Computed values

* ScPd<sub>6</sub>Si<sub>2</sub> (scandium palladium silicide) [P-62m]: DFT-r2SCAN bulk modulus 160 GPa
* Pb<sub>3</sub>SiO [Pm-3m]: revTPSS energy of formation -0.06 eV/atom
* TiSn3S6Se2 [R-3m]: AM05 volume 23.5 Å³/atom
* Y<sub>2</sub>ScInP<sub>4</sub> (yttrium scandium indium phosphide) [I-4m2]: DFT-PBEsol energy of formation -1.12 eV/atom